Relaxed structures from a DFT study of the gas-phase protolysis Al(C2H5)(OH)2 + H2O → Al(OH)3 + C2H6

They can include metastable forms and fragments. Learned potentials proposed many of the starting structures.

The reactants' complex (1 Al, 2 C, 9 H and 3 O atoms, singlet), relaxed in ωB97X-D3(BJ):
15
pbc="F F F"
Al 0.854 0.13 0.238
C -0.384 -0.386 -1.186
H 0.082 -1.172 -1.811
H -0.518 0.474 -1.868
C -1.752 -0.871 -0.681
H -2.439 -1.151 -1.5
H -1.654 -1.754 -0.027
H -2.262 -0.095 -0.085
O 0.826 -0.757 1.73
H 0.546 -1.67 1.801
O 2.331 0.953 -0.151
H 2.865 0.773 -0.924
O 0.247 1.755 1.211
H 1.022 2.338 1.124
H 0.236 1.433 2.13
